{"formula": "WMoS3Se", "sg": "#6", "case": "two-dimensional (2D) nanosheet, 2-layer-thick film", "xc": "LDA", "remark": "doubtful", "ionization potential [eV]": 5.63}